{"formula": "C14H16N2O5S", "sg": "P-1", "xc": "r²SCAN + SOC", "spin splitting of the valence band [meV]": 0.00, "k-linear spin-splitting coefficient of the valence band [eV Å]": 0.00, "conduction-band spin splitting [meV]": 0.00, "spin-splitting coefficient α for conduction electrons [eV Å]": 0.00}
{"formula": "Sr8AgBi5", "sg": "I-4, tetragonal", "xc": "r²SCAN + SOC", "spin splitting of the valence band [meV]": 18, "k-linear spin-splitting coefficient of the valence band [eV Å]": 0.26, "conduction-band spin splitting [meV]": 38}
{"formula": "KMgAsSe3", "sg": "P21/m", "xc": "r²SCAN + SOC", "spin splitting of the valence band [meV]": 0.00, "k-linear spin-splitting coefficient of the valence band [eV Å]": 0.00, "conduction-band spin splitting [meV]": 0.00, "spin-splitting coefficient α for conduction electrons [eV Å]": 0.00}
{"formula": "RbSnSe2S", "sg": "P-1", "xc": "r²SCAN + SOC", "spin splitting of the valence band [meV]": 0.00, "k-linear spin-splitting coefficient of the valence band [eV Å]": 0.00, "conduction-band spin splitting [meV]": 0.00, "spin-splitting coefficient α for conduction electrons [eV Å]": 0.00}
{"formula": "CsTcF8", "sg": "P4/nmm", "xc": "r²SCAN + SOC", "spin splitting of the valence band [meV]": 0.00, "k-linear spin-splitting coefficient of the valence band [eV Å]": 0.00, "conduction-band spin splitting [meV]": 0.00, "spin-splitting coefficient α for conduction electrons [eV Å]": 0.00}
{"formula": "LiCeBrCl4", "sg": "C2/m, monoclinic", "xc": "r²SCAN + SOC", "spin splitting of the valence band [meV]": 0.00, "k-linear spin-splitting coefficient of the valence band [eV Å]": 0.00, "conduction-band spin splitting [meV]": 0.00, "spin-splitting coefficient α for conduction electrons [eV Å]": 0.00}
{"formula": "Cs4NiP2S8", "sg": "P-1, triclinic", "xc": "r²SCAN + SOC", "spin splitting of the valence band [meV]": 0.00, "k-linear spin-splitting coefficient of the valence band [eV Å]": 0.00, "conduction-band spin splitting [meV]": 0.00, "spin-splitting coefficient α for conduction electrons [eV Å]": 0.00}
{"formula": "BaO", "sg": "P63/mmc", "xc": "r²SCAN + SOC", "spin splitting of the valence band [meV]": 0.00, "k-linear spin-splitting coefficient of the valence band [eV Å]": 0.00, "conduction-band spin splitting [meV]": 0.00, "spin-splitting coefficient α for conduction electrons [eV Å]": 0.00}
{"formula": "Ba2Ag8Se7", "sg": "Pmn2_1, orthorhombic", "xc": "r²SCAN + SOC", "spin splitting of the valence band [meV]": 0.00, "k-linear spin-splitting coefficient of the valence band [eV Å]": 0.06, "conduction-band spin splitting [meV]": 0.00}
{"formula": "Na2PbTeSe", "sg": "Cmcm, orthorhombic", "xc": "r²SCAN + SOC", "spin splitting of the valence band [meV]": 0.00, "k-linear spin-splitting coefficient of the valence band [eV Å]": 0.00, "conduction-band spin splitting [meV]": 0.00, "spin-splitting coefficient α for conduction electrons [eV Å]": 0.00}
{"formula": "La6Ga11NbO28", "sg": "C2, monoclinic", "xc": "r²SCAN + SOC", "spin splitting of the valence band [meV]": 27, "k-linear spin-splitting coefficient of the valence band [eV Å]": 0.13, "conduction-band spin splitting [meV]": 0.00}
{"formula": "SiH2Se", "sg": "Pnna", "xc": "r²SCAN + SOC", "spin splitting of the valence band [meV]": 0.00, "k-linear spin-splitting coefficient of the valence band [eV Å]": 0.00, "conduction-band spin splitting [meV]": 0.00, "spin-splitting coefficient α for conduction electrons [eV Å]": 0.00}
{"formula": "Cs2Pb(OH)6", "sg": "R-3, rhombohedral", "xc": "r²SCAN + SOC", "spin splitting of the valence band [meV]": 0.00, "k-linear spin-splitting coefficient of the valence band [eV Å]": 0.00, "conduction-band spin splitting [meV]": 0.00, "spin-splitting coefficient α for conduction electrons [eV Å]": 0.00}
{"formula": "ScAsO4·H2O", "sg": "P-1, triclinic", "xc": "r²SCAN + SOC", "spin splitting of the valence band [meV]": 0.00, "k-linear spin-splitting coefficient of the valence band [eV Å]": 0.00, "conduction-band spin splitting [meV]": 0.00, "spin-splitting coefficient α for conduction electrons [eV Å]": 0.00}
{"formula": "PdBrF", "sg": "R-3m, rhombohedral", "xc": "r²SCAN + SOC", "spin splitting of the valence band [meV]": 0.00, "k-linear spin-splitting coefficient of the valence band [eV Å]": 0.00, "conduction-band spin splitting [meV]": 0.00, "spin-splitting coefficient α for conduction electrons [eV Å]": 0.00}
{"formula": "Rb2TeS2", "sg": "Cmc21", "xc": "r²SCAN + SOC", "spin splitting of the valence band [meV]": 0.00, "conduction-band spin splitting [meV]": 17, "spin-splitting coefficient α for conduction electrons [eV Å]": 0.56}
{"formula": "Cu2HgSiTe2Se2", "sg": "C2", "xc": "r²SCAN + SOC", "spin splitting of the valence band [meV]": 8, "k-linear spin-splitting coefficient of the valence band [eV Å]": 0.77, "conduction-band spin splitting [meV]": 0.00, "spin-splitting coefficient α for conduction electrons [eV Å]": 0.25}
{"formula": "Cs2NaSbCl6 double perovskite", "sg": "Fm-3m, cubic", "xc": "r²SCAN + SOC", "spin splitting of the valence band [meV]": 0.00, "k-linear spin-splitting coefficient of the valence band [eV Å]": 0.00, "conduction-band spin splitting [meV]": 0.00, "spin-splitting coefficient α for conduction electrons [eV Å]": 0.00}
{"formula": "CuScSnSeS2", "sg": "Cmcm, orthorhombic", "xc": "r²SCAN + SOC", "spin splitting of the valence band [meV]": 0.00, "k-linear spin-splitting coefficient of the valence band [eV Å]": 0.00, "conduction-band spin splitting [meV]": 0.00, "spin-splitting coefficient α for conduction electrons [eV Å]": 0.00}
{"formula": "YAg2SbSe4", "sg": "P2/m, monoclinic", "xc": "r²SCAN + SOC", "spin splitting of the valence band [meV]": 0.00, "k-linear spin-splitting coefficient of the valence band [eV Å]": 0.00, "conduction-band spin splitting [meV]": 0.00, "spin-splitting coefficient α for conduction electrons [eV Å]": 0.00}
{"formula": "InAsO3", "sg": "Pnma, orthorhombic", "xc": "r²SCAN + SOC", "spin splitting of the valence band [meV]": 0.00, "k-linear spin-splitting coefficient of the valence band [eV Å]": 0.00, "conduction-band spin splitting [meV]": 0.00, "spin-splitting coefficient α for conduction electrons [eV Å]": 0.00}
{"formula": "Rb2Zn3SiP4", "sg": "C222, orthorhombic", "xc": "r²SCAN + SOC", "spin splitting of the valence band [meV]": 0.00, "conduction-band spin splitting [meV]": 0.00}
{"formula": "Pb2(CO3)F2", "sg": "Pbcn, orthorhombic", "xc": "r²SCAN + SOC", "spin splitting of the valence band [meV]": 0.00, "k-linear spin-splitting coefficient of the valence band [eV Å]": 0.00, "conduction-band spin splitting [meV]": 0.00, "spin-splitting coefficient α for conduction electrons [eV Å]": 0.00}
{"formula": "ThVO4Cl", "sg": "C2/m", "xc": "r²SCAN + SOC", "spin splitting of the valence band [meV]": 0.00, "k-linear spin-splitting coefficient of the valence band [eV Å]": 0.00, "conduction-band spin splitting [meV]": 0.00, "spin-splitting coefficient α for conduction electrons [eV Å]": 0.00}